First-principles data

* MgGaAlSeSTe2 (space group P1), +1.5% biaxial strain in the (010) plane, other dimensions held: HSE06 calculated E_gap 2.56 eV